Computed values

[HSE] monoclinic CdC2O4 [P2_1/c], carbon-site phosphorus (P_C), substituted fraction x = 1/8: calculated width of the largest electronic gap close to EF = 2.702 eV, calculated occupied-unoccupied gap = 2.169 eV, net spin magnetization integrated over the cell = 1 μ_B, maximum local spin moment = 0.162 μ_B
[r²SCAN] monoclinic Sn6Pb6S8Te3Se [Cm] (remark: doubtful: it includes the strain energy of another functional's geometry): E_form = -0.48 eV per atom